{"formula": "Rb2SnI2Cl2", "sg": "#139", "xc": "r2SCAN+rVV10 shifted to the HSE06 gap", "calculated onset above band gap [eV]": 0.00, "onset of direct absorption at 10 per μm [eV]": 2.89, "direct absorption at 589 nm [per μm]": 8.8, "efficiency of an ideal solar cell 0.5 μm thick by direct absorption [%]": 24.8}
{"formula": "CoO2", "sg": "#12", "xc": "r2SCAN+U shifted to the HSE06 gap", "calculated onset above band gap [eV]": 0.22, "onset of direct absorption at 10 per μm [eV]": 2.35, "direct absorption at 589 nm [per μm]": 0.00, "efficiency of an ideal solar cell 0.5 μm thick by direct absorption [%]": 14.2}
{"formula": "KPuCl6", "sg": "C2/m", "xc": "r2SCAN+rVV10 shifted to the HSE06 gap", "calculated onset above band gap [eV]": 0.01, "onset of direct absorption at 10 per μm [eV]": 2.40, "direct absorption at 589 nm [per μm]": 2.9, "efficiency of an ideal solar cell 0.5 μm thick by direct absorption [%]": 26.1}
{"formula": "AgPuO(PO4)", "sg": "C2/c", "xc": "r2SCAN shifted to the HSE06 gap", "calculated onset above band gap [eV]": 0.43, "onset of direct absorption at 10 per μm [eV]": 3.22, "direct absorption at 589 nm [per μm]": 0.00, "efficiency of an ideal solar cell 0.5 μm thick by direct absorption [%]": 3.1}
{"formula": "Ba4As2O", "sg": "#107", "xc": "r2SCAN+rVV10 shifted to the HSE06 gap", "calculated onset above band gap [eV]": 0.03, "onset of direct absorption at 10 per μm [eV]": 2.30, "direct absorption at 589 nm [per μm]": 7.9, "efficiency of an ideal solar cell 0.5 μm thick by direct absorption [%]": 31.3}
{"formula": "MnV2O5", "sg": "#63", "xc": "r2SCAN+U shifted to the HSE06 gap", "calculated onset above band gap [eV]": 0.03, "onset of direct absorption at 10 per μm [eV]": 2.44, "direct absorption at 589 nm [per μm]": 0.00, "efficiency of an ideal solar cell 0.5 μm thick by direct absorption [%]": 19.6}
{"formula": "Y2AgNpO8", "sg": "#12", "xc": "r2SCAN shifted to the HSE06 gap", "remark": "Its Ag is formally divalent, but has no moment here. Opposed spins weren't tried, and may lie lower and have a far wider gap, so this state and its values may be false", "calculated onset above band gap [eV]": 0.55, "onset of direct absorption at 10 per μm [eV]": 3.23, "direct absorption at 589 nm [per μm]": 0.00, "efficiency of an ideal solar cell 0.5 μm thick by direct absorption [%]": 7.1}
{"formula": "LaRhO3", "sg": "#74", "xc": "r2SCAN shifted to the HSE06 gap", "calculated onset above band gap [eV]": 0.29, "onset of direct absorption at 10 per μm [eV]": 2.61, "direct absorption at 589 nm [per μm]": 0.061, "efficiency of an ideal solar cell 0.5 μm thick by direct absorption [%]": 13.8}
{"formula": "GaP", "sg": "#136", "xc": "r2SCAN shifted to the HSE06 gap", "calculated onset above band gap [eV]": 0.85, "onset of direct absorption at 10 per μm [eV]": 3.46, "direct absorption at 589 nm [per μm]": 0.064, "efficiency of an ideal solar cell 0.5 μm thick by direct absorption [%]": 7.7}
{"formula": "PtTe2S6", "sg": "C2/m", "xc": "r2SCAN+rVV10 shifted to the HSE06 gap", "calculated onset above band gap [eV]": 0.24, "onset of direct absorption at 10 per μm [eV]": 2.17, "direct absorption at 589 nm [per μm]": 9.0, "efficiency of an ideal solar cell 0.5 μm thick by direct absorption [%]": 26.9}
{"formula": "K2As2P", "sg": "#69", "xc": "r2SCAN+rVV10 shifted to the HSE06 gap", "calculated onset above band gap [eV]": 0.22, "onset of direct absorption at 10 per μm [eV]": 1.64, "direct absorption at 589 nm [per μm]": 45, "efficiency of an ideal solar cell 0.5 μm thick by direct absorption [%]": 25.0}
{"formula": "CsRbSeS", "sg": "P3m1", "xc": "r2SCAN+rVV10 shifted to the HSE06 gap", "calculated onset above band gap [eV]": 0.57, "onset of direct absorption at 10 per μm [eV]": 3.91, "direct absorption at 589 nm [per μm]": 0.00, "efficiency of an ideal solar cell 0.5 μm thick by direct absorption [%]": 5.5}
{"formula": "CaWN3", "sg": "#12", "xc": "r2SCAN shifted to the HSE06 gap", "calculated onset above band gap [eV]": 0.10, "onset of direct absorption at 10 per μm [eV]": 2.58, "direct absorption at 589 nm [per μm]": 0.00, "efficiency of an ideal solar cell 0.5 μm thick by direct absorption [%]": 12.8}
{"formula": "CsPuS2", "sg": "#166", "xc": "r2SCAN+rVV10 shifted to the HSE06 gap", "calculated onset above band gap [eV]": 0.62, "onset of direct absorption at 10 per μm [eV]": 2.39, "direct absorption at 589 nm [per μm]": 0.00, "efficiency of an ideal solar cell 0.5 μm thick by direct absorption [%]": 12.5}
{"formula": "Rb8Au2O3", "sg": "#12", "xc": "r2SCAN+rVV10 shifted to the HSE06 gap", "calculated onset above band gap [eV]": 0.33, "onset of direct absorption at 10 per μm [eV]": 2.38, "direct absorption at 589 nm [per μm]": 0.78, "efficiency of an ideal solar cell 0.5 μm thick by direct absorption [%]": 17.3}
{"formula": "Li8Sb2S", "sg": "#71", "xc": "r2SCAN shifted to the HSE06 gap", "calculated onset above band gap [eV]": 0.77, "onset of direct absorption at 10 per μm [eV]": 3.07, "direct absorption at 589 nm [per μm]": 2.5, "efficiency of an ideal solar cell 0.5 μm thick by direct absorption [%]": 15.3}
{"formula": "Na2NiOsO6", "sg": "#14", "xc": "r2SCAN+U shifted to the HSE06 gap", "calculated onset above band gap [eV]": 0.15, "onset of direct absorption at 10 per μm [eV]": 2.29, "direct absorption at 589 nm [per μm]": 0.29, "efficiency of an ideal solar cell 0.5 μm thick by direct absorption [%]": 18.3}
{"formula": "BaIn2Se4", "sg": "#70", "xc": "r2SCAN+rVV10 shifted to the HSE06 gap", "calculated onset above band gap [eV]": 0.03, "onset of direct absorption at 10 per μm [eV]": 3.34, "direct absorption at 589 nm [per μm]": 0.00, "efficiency of an ideal solar cell 0.5 μm thick by direct absorption [%]": 8.7}
{"formula": "Rb3VS4", "sg": "Pnma", "xc": "r2SCAN+rVV10 shifted to the HSE06 gap", "calculated onset above band gap [eV]": 0.14, "onset of direct absorption at 10 per μm [eV]": 3.00, "direct absorption at 589 nm [per μm]": 0.00, "efficiency of an ideal solar cell 0.5 μm thick by direct absorption [%]": 5.9}
{"formula": "SrCuN", "sg": "#15", "xc": "r2SCAN shifted to the HSE06 gap", "calculated onset above band gap [eV]": 0.02, "onset of direct absorption at 10 per μm [eV]": 2.07, "direct absorption at 589 nm [per μm]": 11, "efficiency of an ideal solar cell 0.5 μm thick by direct absorption [%]": 32.7}
{"formula": "Sr2La3PaN6", "sg": "#12", "xc": "r2SCAN shifted to the HSE06 gap", "calculated onset above band gap [eV]": 0.21, "onset of direct absorption at 10 per μm [eV]": 2.16, "direct absorption at 589 nm [per μm]": 8.1, "efficiency of an ideal solar cell 0.5 μm thick by direct absorption [%]": 22.9}
{"formula": "Sr2BiTaO6", "sg": "#99", "xc": "r2SCAN shifted to the HSE06 gap with spin–orbit coupling", "calculated onset above band gap [eV]": 0.07, "onset of direct absorption at 10 per μm [eV]": 2.48, "direct absorption at 589 nm [per μm]": 0.00, "efficiency of an ideal solar cell 0.5 μm thick by direct absorption [%]": 15.2}
{"formula": "RbCoNpN3", "sg": "P-1", "xc": "r2SCAN shifted to the HSE06 gap", "calculated onset above band gap [eV]": 0.05, "onset of direct absorption at 10 per μm [eV]": 1.04, "direct absorption at 589 nm [per μm]": 27, "efficiency of an ideal solar cell 0.5 μm thick by direct absorption [%]": 29.7}
{"formula": "CsLi2P", "sg": "#59", "xc": "r2SCAN+rVV10 shifted to the HSE06 gap", "calculated onset above band gap [eV]": 0.57, "onset of direct absorption at 10 per μm [eV]": 2.60, "direct absorption at 589 nm [per μm]": 0.17, "efficiency of an ideal solar cell 0.5 μm thick by direct absorption [%]": 14.7}